Calculated properties

formula, space group, case, functional, remark, substitution energy [eV]
rhombohedral V4Mo3 intermetallic, #166, "titanium atom occupying a vanadium lattice site (Ti_V) (site 1 of 2), on 1 of 16 sublattice sites", HSE06 hybrid DFT, -, 0.48
orthorhombic SrCa2WN4 (strontium calcium tungsten nitride), #31, "silver atom occupying a strontium lattice site (Ag_Sr), on 1 of 4 sublattice sites", MACE-MPA-0 (machine-learned potential), -, 3.51
orthorhombic CrIr2Rh intermetallic, #40, "iron atom occupying a rhodium lattice site (Fe_Rh), on 1 of 8 sublattice sites", SevenNet-l3i5 (machine-learned potential), -, 0.36
C15 ScAl2, -, "hafnium atom occupying a scandium lattice site (Hf_Sc), on 1 of 8 sublattice sites", DFT (PBEsol), -, 0.14
cubic MgTi3C (magnesium titanium carbide), #221, "indium atom occupying a magnesium lattice site (In_Mg), on 1 of 8 sublattice sites", r2SCAN meta-GGA, -, -1.46
Ga3Al3AsSb5, Pm, "Zn substituting for Ga (site 1 of 3), 1 in 6", r2SCAN meta-GGA, -, 0.49
monoclinic Ti3SiO8, #6, "vanadium atom occupying a titanium lattice site (site 3 of 3), on 1 of 6 sublattice sites", DFT (PBEsol), -, 2.63
La4Ni3O8, Fmmm, "P substituting for O (site 1 of 3), 1 in 16", r2SCAN meta-GGA, -, 4.38
tetragonal B4P2AsSb, #115, "tellurium atom occupying an arsenic lattice site (Te_As), on 1 of 8 sublattice sites", PET-OMat-S (machine-learned potential), -, 1.84
cubic LaYGaAl intermetallic, #216, "germanium atom occupying an aluminum lattice site (Ge_Al), on 1 of 16 sublattice sites", r2SCAN meta-GGA, -, -0.76
orthorhombic La2Pt3HfGe4 (lanthanum platinum hafnium germanide), #21, "silicon atom occupying a germanium lattice site (Si_Ge) (site 1 of 3), on 1 of 12 sublattice sites", PET-OMat-S (machine-learned potential), -, -0.39
trigonal Sr3Fe2CoO9 (strontium iron cobalt oxide), #164, "potassium atom occupying a strontium lattice site (K_Sr) (site 2 of 2), on 1 of 9 sublattice sites", DFT (PBEsol), -, 4.16
SrSiO3, Pm-3m, "H substituting for O, 1 in 24", r2SCAN meta-GGA, -, 5.85
monoclinic SrCa8Mg4 intermetallic, #12, "hafnium atom occupying a calcium lattice site (Hf_Ca) (14-fold site), on 1 of 16 sublattice sites", r2SCAN meta-GGA, -, 2.17
orthorhombic germanium(IV) selenide, #43, "carbon atom occupying a germanium lattice site (C_Ge) (site 1 of 2), on 1 of 12 sublattice sites", HSE06 hybrid DFT, doubtful: it includes the strain energy of another functional's geometry, 3.38
Pd7Sn, Fm-3m, "Pb substituting for Sn, 1 in 4", DFT (PBEsol), -, 1.05
monoclinic Sr2Bi3 intermetallic, #12, "silver atom occupying a bismuth lattice site (Ag_Bi) (9-fold site), on 1 of 15 sublattice sites", PET-MAD-S 1.6 (machine-learned potential), -, 0.39
Mn2FeGaC, P2/m, "Ge substituting for C, 1 in 6", DFT (PBEsol), -, 4.01
monoclinic TiNb5 intermetallic, #12, "hafnium atom occupying a titanium lattice site (Hf_Ti), on 1 of 4 sublattice sites", r2SCAN meta-GGA, -, 0.16
tetragonal Hf2CN, #141, "sulfur atom occupying a nitrogen lattice site (S_N), on 1 of 8 sublattice sites", MACE-MPA-0 (machine-learned potential), -, 2.19
epsilon-iron monosilicide, #198, "vanadium atom occupying a silicon lattice site, on 1 of 16 sublattice sites", r2SCAN meta-GGA, "doubtful: the cells may be in different spin or electronic states, so their differences needn't come from the stated change", 0.33
rhombohedral Bi, R-3m, "Co substituting for Bi, 1 in 32", HSE06 hybrid DFT, doubtful: it includes the strain energy of another functional's geometry, 2.60
monoclinic In2GeGa2Te5, #8, "lead atom occupying a gallium lattice site (Pb_Ga) (site 2 of 2), on 1 of 6 sublattice sites", DFT-LDA, doubtful: it includes the strain energy of another functional's geometry, 0.01
Zr4O, R-3, "Cl substituting for O (site 1 of 2), 1 in 6", DFT-LDA, doubtful: it includes the strain energy of another functional's geometry, 4.52